| Crystal | Symmetry | Case | Method | Calculated band gap [eV] | experimental value |
|---|---|---|---|---|---|
| CsPb | P42/nmc | - | DFT-HSE06 | 1.05 | - |
| orthorhombic YbMgSc2O5 | Cmcm, #63 | - | DFT-PBE | 0.00 | - |
| Cs2TlSbF6 | Fm-3m | - | DFT-r2SCAN | 2.62 | - |
| Tl2MnPdCl6 | R32 | - | r2SCAN+U | 1.08 | - |
| trigonal Lu2WO6 | P312, #149 | - | DFT-r2SCAN | 3.38 | - |
| orthorhombic mercury selenide (HgSe) | Cmcm, #63 | - | DFT-HSE06 | 1.92 | HgSe (F-43m): band gap = 0.0 eV (zero-gap material) |
| orthorhombic sodium hydrogen difluoride (NaHF2) | Pnma, #62 | non-spin-polarized | DFT-PBE | 6.43 | - |
| tetragonal KAuO | I4/mmm, #139 | - | DFT-HSE06 | 2.76 | - |
| NaFe2NbO6 | R3 | - | r2SCAN+U | 2.78 | - |
| triclinic As5N2S8Br5 | P1, #1 | - | r2SCAN+rVV10 | 1.31 | - |
| hexagonal Ca3Ag4Pb2 | P-6m2, #187 | - | DFT-r2SCAN | 0.00 | - |
| monoclinic NaTiO(PO4) | Cc, #9 | - | DFT-HSE06 | 4.86 | - |
| triclinic MnGaSb2O6 | P-1, #2 | - | DFT-HSE06 | 2.95 | - |
| monoclinic Ca6CuPb2P | P2_1/c, #14 | - | DFT-PBE | 0.00 | - |
| monoclinic ordered In0.25Al0.75P | Pm, #6 | - | DFT-HSE06 | 2.28 | - |
| ferroelectric perovskite cadmium titanate | Pna2_1, #33 | - | DFT-HSE06 | 3.98 | CdTiO3 (phase not stated): band gap = 2.8 eV |